- Nb5Pd4As4 (space group I4/m), r2SCAN structure: r²SCAN + SOC + Boltzmann transport with a constant mean free path (remark: the same calculation in r2SCAN missed its lab check) normal Hall coefficient at 295 K (low field along a, negative for n-type conduction) 1.90 ×10⁻¹⁰ m³/C, ordinary Hall coefficient R0 in the low-field limit (T = 295 K, H ∥ c, negative for electrons) 7.51 ×10⁻¹⁰ m³/C, direction-averaged ordinary low-field Hall coefficient RH at 295 K (negative for electrons) 3.77 ×10⁻¹⁰ m³/C
- orthorhombic Y₃Pt₂Ga₉ (space group Immm, orthorhombic), r2SCAN-optimized geometry with lattice parameters a < b < c: PBEsol + Boltzmann transport with a constant mean free path (remark: the same calculation in r2SCAN missed its lab check; a component's sign depends on the scattering that is assumed; so anisotropic that a polycrystal's value can lie far from the mean) normal Hall coefficient at 295 K (low field along a, negative for n-type conduction) 4.72 ×10⁻¹⁰ m³/C, ordinary Hall coefficient R0 at 295 K in a weak field parallel to b (negative for electron-like carriers) 1.14 ×10⁻¹⁰ m³/C, ordinary Hall coefficient R0 in the low-field limit (T = 295 K, H ∥ c, negative for electrons) -0.597 ×10⁻¹⁰ m³/C, direction-averaged ordinary low-field Hall coefficient RH at 295 K (negative for electrons) 1.75 ×10⁻¹⁰ m³/C
- A15 Mo3Ge (space group Pm-3n), r2SCAN structure: LAK + Boltzmann transport with a constant mean free path (remark: the same calculation in r2SCAN missed its lab check; the mean Hall coefficient's sign depends on the scattering that is assumed) low-field ordinary Hall constant at 295 K (positive if hole-like) -0.426 ×10⁻¹⁰ m³/C
- tetragonal titanium diantimonide (space group I4/mcm, tetragonal), after r2SCAN structural relaxation: r²SCAN + Boltzmann transport with a constant mean free path (remark: this method missed its lab check) normal Hall coefficient at 295 K (low field along a, negative for n-type conduction) -77.9 ×10⁻¹⁰ m³/C, ordinary Hall coefficient R0 in the low-field limit (T = 295 K, H ∥ c, negative for electrons) 32.6 ×10⁻¹⁰ m³/C, direction-averaged ordinary low-field Hall coefficient RH at 295 K (negative for electrons) -41.1 ×10⁻¹⁰ m³/C
- hexagonal Ca₅Pb₃ (space group P6₃/mcm, hexagonal), after r2SCAN structural relaxation: r²SCAN + SOC + Boltzmann transport with a constant mean free path (remark: the same calculation in r2SCAN missed its lab check; so anisotropic that a polycrystal's value can lie far from the mean) normal Hall coefficient at 295 K (low field along a, negative for n-type conduction) -14.4 ×10⁻¹⁰ m³/C, ordinary Hall coefficient R0 in the low-field limit (T = 295 K, H ∥ c, negative for electrons) -0.750 ×10⁻¹⁰ m³/C, direction-averaged ordinary low-field Hall coefficient RH at 295 K (negative for electrons) -9.87 ×10⁻¹⁰ m³/C
- hexagonal Lu₅NiPb₃ (space group P6₃/mcm, hexagonal), after r2SCAN structural relaxation: r²SCAN + SOC + Boltzmann transport with a constant mean free path (remark: the same calculation in r2SCAN missed its lab check) normal Hall coefficient at 295 K (low field along a, negative for n-type conduction) -6.72 ×10⁻¹⁰ m³/C, ordinary Hall coefficient R0 in the low-field limit (T = 295 K, H ∥ c, negative for electrons) -7.08 ×10⁻¹⁰ m³/C, direction-averaged ordinary low-field Hall coefficient RH at 295 K (negative for electrons) -6.84 ×10⁻¹⁰ m³/C
- B19 MoRh, relaxed using the r2SCAN functional, b the shortest axis and c the longest: r²SCAN + SOC + Boltzmann transport with a constant relaxation time (remark: the same calculation in r2SCAN missed its lab check on Hall coefficients for a constant mean free path; the lattice has imaginary phonons at 295 K in one or more functionals) normal Hall coefficient at 295 K (low field along a, negative for n-type conduction) 1.80 ×10⁻¹⁰ m³/C, ordinary Hall coefficient R0 at 295 K in a weak field parallel to b (negative for electron-like carriers) 2.65 ×10⁻¹⁰ m³/C, ordinary Hall coefficient R0 in the low-field limit (T = 295 K, H ∥ c, negative for electrons) 0.932 ×10⁻¹⁰ m³/C, direction-averaged ordinary low-field Hall coefficient RH at 295 K (negative for electrons) 1.79 ×10⁻¹⁰ m³/C
- tetragonal Ta₂CrB₂ (space group P4/mbm, tetragonal), after r2SCAN structural relaxation: PBEsol + Boltzmann transport with a constant relaxation time (remark: the same calculation in r2SCAN missed its lab check on Hall coefficients for a constant mean free path; a component's sign depends on the scattering that is assumed) normal Hall coefficient at 295 K (low field along a, negative for n-type conduction) -6.31 ×10⁻¹⁰ m³/C, ordinary Hall coefficient R0 in the low-field limit (T = 295 K, H ∥ c, negative for electrons) -18.3 ×10⁻¹⁰ m³/C, direction-averaged ordinary low-field Hall coefficient RH at 295 K (negative for electrons) -10.3 ×10⁻¹⁰ m³/C